La2RuSi (R3m), (11-20) surface, 4.2 Å film by optB88-vdW → DOS within ~0.2 eV of EF 1.343 states/eV per atom
tetragonal Al₂MgGeN₄ (I4̄2m) by PBEsol → lowest optical phonon frequency at Γ (imaginary shown as negative) 279.4 cm-1
ilmenite-type MgSiO₃, Ti_Si, substituted fraction x = 1/14 by HSE06 (remark: doubtful: it includes the strain energy of another functional's geometry) → ΔE_sub -0.79 eV
monoclinic AgPd₆Mn₂(001) surface (C2/m), film 7.8 angstroms in thickness by PBEsol (remark: not the ground state) → magnetic moment per atom 1.05 μ_B/atom
Pb8SeSTe6 (P-1) by LDA → modulus of rigidity (Hill average) 31.17 GPa, modulus of elasticity (Hill average) 77.81 GPa, max. Γ phonon freq. (computed cell) 152.7 cm-1, excess enthalpy over a mechanical mixture of C2/m Pb₄STe₃ and C2/m Pb₄SeTe₃ 0.632 meV/atom, Hill-averaged Poisson ratio 0.248, longitudinal sound speed in the polycrystalline material 3.277 km/s
tetragonal Co₃Ru₃Ta₂ (P4̄m2), Nb_Ta (next to 8 Co and 4 Ru), substituted fraction x = 1/8 by HSE06 (remark: doubtful: it includes the strain energy of another functional's geometry) → ΔE_sub 0.31 eV
trigonal NbTa₂HfN₄(112̄0) surface (P3m1), film 7.5 angstroms in thickness by PBEsol → theoretical energy gap 0.00 eV
hexagonal In₃CuPt₂La₃ (P6̄2m) by r2SCAN+SOC (remark: doubtful: it includes the strain energy of another functional's geometry) → E_form -0.91 eV atom⁻¹
rhombohedral Cu₃Ag (R3̄m) by PBEsol → volume 12.8 Å³ per atom
Ca2Ag (I4/mcm) by r2SCAN → volume 31.1 Å³ per atom
hexagonal Ga₃PdSr₂(112̄0) surface (P6̄m2), film 8.7 angstroms in thickness by r2SCAN → DOS within ~0.2 eV of EF 0.690 states/eV per atom
tetragonal VHf₄N₄(100) surface (I4/m), film 10.3 angstroms in thickness by HSE06 → theoretical energy gap 0.00 eV
monoclinic GaAl₂In₃P₆ (Cm) by r2SCAN → volume 23.0 Å³ per atom
Ga7P2As5 (I-4m2), neutral Ga-on-P antisite, 28-atom cell, from the pure elements by r2SCAN+D3(BJ)-ATM (remark: doubtful: it includes the strain energy of another functional's geometry) → E_form 2.55 eV
tetragonal AlAg₂(110) surface (P4/nmm), film 8.1 angstroms in thickness by HSE06 → theoretical energy gap 0.00 eV
hexagonal Ru₂B₃ (P6₃/mmc) by LDA → DOS within ~0.4 eV of EF 0.201 states/eV per atom
tetragonal Ru₃V₂ (I4/mmm), Vac_Ru (q = 0) (4-fold site), supercell of 25 atoms by optB88-vdW → DOS within ~0.4 eV of EF 0.938 states/eV per atom
orthorhombic CaNaClBr₂ (Cmcm), V_Br (q = 0), supercell of 30 atoms by r2SCAN → theoretical widest gap in the density of states around EF 3.525 eV, theoretical E_gap (HOMO-LUMO) 0.673 eV
tetragonal Cd₂Mg₂S₃Se (P4/mmm) by HSE06 → volume 19.8 Å³ per atom
hexagonal MoWV₂S₈ (P6̄m2), Wᵢ (q = 0), 36-atom supercell, referenced to the pure elements by SevenNet-0 (machine-learned potential) (remark: doubtful: it includes the strain energy of another functional's geometry) → E_form 1.42 eV
tetragonal AlPt₂Hf₂Sb (I4̄2d) by LAK → theoretical energy gap 1.29 eV
SrPbTeO6 (P312), neutral O vacancy, 27-atom cell by r2SCAN → theoretical widest gap in the density of states around EF 1.843 eV, theoretical E_gap (HOMO-LUMO) 1.843 eV
monoclinic Ge₅S₂SeTe₂(010) surface (Cm), film 4.0 angstroms in thickness by MS-PBEl → electron affinity χ 4.03 eV
BaHSeI (Cmc21) by r2SCAN → directional harmonic mean hole mass ⟨1/mh*⟩⁻¹ 1.897 m₀